Q: What does r2SCAN+U give for CoInGaO4 in Imma?
A: The volume is 11.4 Å³/atom.

Task: estimate the r²SCAN result for Ti₄CuC₃ in P6₃/mmc.
Answer: volume 11.5 Å³/atom